With optB88-vdW, we obtain for Hf<sub>Ti</sub> in Ti<sub>3</sub>Zn<sub>3</sub>N (space group Fd-3m, #227) (1 in 12) (remark: doubtful: it includes the strain energy of another functional's geometry) a substitutional energy of 0.1 eV. Calculations on Cu<sub>Co</sub> in inverse Heusler Mn<sub>2</sub>CoGe (space group F-43m, #216) (1 in 8) with r2SCAN (remark: doubtful) yield a substitutional energy of 0.4 eV. Calculations on Se<sub>Te</sub> (next to 4 Hg) in MgCd<sub>2</sub>Hg<sub>2</sub>Te<sub>5</sub> (space group F222, #22) (1 in 15) with PBEsol yield a substitutional energy of -0.1 eV. Calculations on Se<sub>As</sub> (site 2 of 2) in Ga<sub>7</sub>P<sub>3</sub>As<sub>4</sub> (space group R3, #146) (1 in 8) with HSE06 (remark: doubtful: it includes the strain energy of another functional's geometry) yield a substitutional energy of 1.0 eV. With PBEsol, we obtain for S<sub>Se</sub> in titanium(II) selenide (space group P-6m2, #187) (1 in 18) a substitutional energy of -0.7 eV. Calculations on Fe substituting for V (site 1 of 2) in V5RuGa2 (space group P-4m2) (1 in 20) with r2SCAN+rVV10 yield a substitutional energy of 0.8 eV. Calculations on Cl<sub>Te</sub> (next to 1 Pt and 2 V) in a sheet of PtV<sub>2</sub>Te<sub>6</sub> (1 in 18) with PET-OMat-S (machine-learned potential) yield a substitutional energy of -0.9 eV. Calculations on Sb<sub>P</sub> (next to 3 Al and 1 In) in InAl<sub>5</sub>N<sub>3</sub>P<sub>3</sub> (space group P3m1, #156) (1 in 12) with HSE06 yield a substitutional energy of 2.3 eV. With r2SCAN, we obtain for Zr substituting for Nb (site 1 of 5) in Nb14MoRh (space group P4/mmm) (1 in 28) a substitutional energy of 0.5 eV. With PET-MAD-S 1.6 (machine-learned potential), we obtain for Cu<sub>Au</sub> in CsCl-type caesium auride (space group Pm-3m, #221) (1 in 16) a substitutional energy of 1.7 eV. With PBEsol, we obtain for Si substituting for Al in Sr2FeAlO6 (space group P4/mmm) (1 in 4) a substitutional energy of -0.9 eV. With r2SCAN, we obtain for Mn<sub>Ge</sub> in tetragonal molybdenum digermanide (1 in 18) a substitutional energy of 0.5 eV. Calculations on K<sub>Ta</sub> in θ-tantalum(III) nitride (space group P-6m2, #187) (1 in 18) with PBEsol yield a substitutional energy of 7.1 eV. With HSE06+D3(BJ), we obtain for N substituting for O (site 1 of 3) in USeO5 (space group P21/m) (1 in 20) (remark: doubtful: it includes the strain energy of another functional's geometry) a substitutional energy of 4.6 eV. Calculations on Sb substituting for Te (site 1 of 2) in Pt4S3Se3Te2 (space group P1) (1 in 4) with r2SCAN+D3(BJ) yield a substitutional energy of 0.2 eV. With HSE06, we obtain for Hg substituting for Al (next to 6 Al and 6 Ti) in TiAl2 (space group I41/amd) (1 in 16) a substitutional energy of 0.9 eV. Calculations on Fe<sub>Au</sub> in A15 V<sub>3</sub>Au (space group Pm-3n, #223) (1 in 8) with r2SCAN yield a substitutional energy of -0.1 eV. With r2SCAN, we obtain for Cd<sub>Al</sub> in Cu<sub>2</sub>GaAlSe<sub>4</sub> (space group I-42m, #121) (1 in 5) a substitutional energy of 1.0 eV. With PBEsol, we obtain for Lu substituting for Ca in CaCrF5 (space group C2/c) (1 in 4) a substitutional energy of -0.2 eV. Calculations on Ag<sub>Au</sub> in CrPd<sub>9</sub>Au<sub>2</sub> (space group P4/mmm, #123) (1 in 4) with r2SCAN (remark: not the ground state) yield a substitutional energy of 0.1 eV. Calculations on Y<sub>Sr</sub> in infinite-layer SrCuO<sub>2</sub> (space group P4/mmm, #123) (1 in 8) with SevenNet-l3i5 (machine-learned potential) yield a substitutional energy of -2.5 eV. With PBEsol, we obtain for Au<sub>Pd</sub> in Cs<sub>2</sub>PdSb<sub>2</sub> (space group C2/c, #15) (1 in 6) (remark: doubtful) a substitutional energy of 0.6 eV. With HSE06, we obtain for Si<sub>Pt</sub> in A15 Ti<sub>3</sub>Pt (1 in 8) (remark: doubtful: it includes the strain energy of another functional's geometry) a substitutional energy of 0.4 eV. With HSE06, we obtain for Zr substituting for Ca (next to 4 Au and 3 Pt) in Ca2PtAu (space group Amm2) (1 in 12) (remark: doubtful) a substitutional energy of 0.5 eV.